Computed values

compound; symmetry; system; method; result
α-NiS; #194; P = 15 GPa; LDA; "near-Fermi-level density of states (DOS, window half-width ≈ 0.2 eV) 0.548 states/eV per atom; Fermi velocity averaged over the Fermi surface 3.848 10⁵ m/s"
tetragonal NbGa3 intermetallic; #139; -; PBEsol; "near-Fermi-level density of states (DOS, window half-width ≈ 0.2 eV) 0.160 states/eV per atom; Fermi velocity averaged over the Fermi surface 3.503 10⁵ m/s; orientationally averaged unscreened plasma frequency 2.296 eV; intraband plasma energy for polarisation parallel to the basal plane 2.224 eV; bare c-axis plasma frequency ωp,c 2.435 eV; bulk resistivity × MFP, directional mean 45.64 10⁻¹⁶ Ω m²"
tr3-CaSi2; -; P = 2 GPa; PBE; "near-Fermi-level density of states (DOS, window half-width ≈ 0.2 eV) 0.232 states/eV per atom; Fermi velocity averaged over the Fermi surface 4.036 10⁵ m/s"
tetragonal LaNi2Si2 (lanthanum nickel silicide); #139; -; r2SCAN; "near-Fermi-level density of states (DOS, window half-width ≈ 0.2 eV) 0.714 states/eV per atom; orientationally averaged unscreened plasma frequency 4.636 eV; intraband plasma energy for polarisation parallel to the basal plane 4.357 eV; bare c-axis plasma frequency ωp,c 5.150 eV; bulk resistivity × MFP, directional mean 11.78 10⁻¹⁶ Ω m²; in-plane ρλ product 12.48 10⁻¹⁶ Ω m²"